Q: What does GGA-PBEsol give for Lu₂SbPO₈ (space group P4̄2m, tetragonal) (remark: doubtful: the cell and its end members may not have kept one structure)?
A: The ΔE_mix vs. P4/nbm LuPO₄ and P4/nbm LuSbO₄ is 41.89 meV per atom.